{"formula": "bare (0001) face of beta-Si₃N₄", "case": "Si atom (in Cl4Si2; bonded to 3 Cl and Si, and to N of the surface) of reacted Si2Cl6 (split into Cl4Si2 (on N and Si) and 2 × Cl (on Si)), coverage 0.67 per nm²", "xc": "r2SCAN on r2SCAN+rVV10 geometries", "remark": "the surface is metastable, as it has a lower form; other products may be lower", "initial-state Bader charge of Si (no core hole) [e]": 2.19, "Si Bader charge (core-hole state, incl. hole charge) [e]": 1.37, "ΔN_Bader of the adsorbate (core-hole state minus ground state, overestimates charge transfer)": 0.51}
{"formula": "clean C54 TiSi₂(001) surface", "case": "surface Si atom (bonded to 2 Si and 4 Ti, and to Si of the adsorbate; 0.1 Å below the adsorbate-free surface's top heavy atom; one of 2 alike) beside reacted SiCl2 (split into Si (on Si and Ti) and 2 × Cl (on Ti)), coverage 0.64 per nm²", "xc": "r2SCAN on r2SCAN+rVV10 geometries", "remark": "the thin slab distorts; the surface is metastable, as it has a lower form; other products may be lower", "initial-state Bader charge of Si (no core hole) [e]": -0.63, "Si Bader charge (core-hole state, incl. hole charge) [e]": -1.26, "initial-state Si 2p3/2 CLS range over like atoms (max − min) [eV]": 0.06}